DFT results

Crystal; Symmetry; Case; Method; Remark; Ionisation energy [eV]
AlBAs2; R3m; (11-20) surface, 7.3 Å film; TASK; -; 5.34
IrSbS; Pca2₁, No. 29; (100) slab, film thickness 12.1 Å; r2SCAN+D3(BJ); -; 5.07
AlGaSrSe₄; P4/nbm, No. 125; (101) slab, film thickness 4.8 Å; HSE; -; 6.22
AlCd₂AgS₄; I4̄2m, No. 121; (100) slab, film thickness 14.3 Å; HSE03; -; 6.84
Ag₂GeS₂Se; Cmc2₁, No. 36; (110) slab, film thickness 12.0 Å; HSE12s; -; 6.48
Ti₂Te₃; C2/m, No. 12; (010) slab, film thickness 3.7 Å; GGA-PBEsol; -; 4.70
HfBa₂S₂Se₂; I4/mmm, No. 139; (100) slab, film thickness 12.3 Å; sX-LDA; -; 4.89
SnCs₂Br₄I₂; I4/mmm, No. 139; (101) slab, film thickness 12.8 Å; LDA; -; 6.10
Mg2NiO3; P-3m1; (11-20) surface, 8.9 Å film; HISS; -; 5.70
Ga2SnTe; I-42d; (110) surface, 13.1 Å film; LDA; -; 4.59
YbMgGe; Pnma; (100) surface, 3.6 Å film; HSE; doubtful: this k-mesh is coarse for a metal; 2.84
Na3Bi; P-3c1; (10-11) surface, 10.3 Å film; LDA; -; 3.51
HfSn₂SiO₆; R3, No. 146; sheet, N = 2 layers; rMS-RPBEl; doubtful; 4.79
SiGe₂N₄; P2₁/m, No. 11; (010) slab, film thickness 4.5 Å; SCAN; -; 6.22
HgTl₂Br₄; C2/m, No. 12; (110) slab, film thickness 8.4 Å; GGA-PBEsol; -; 6.12
KTaO3; R-3; (11-20) surface, 10.9 Å film; HISS; -; 8.13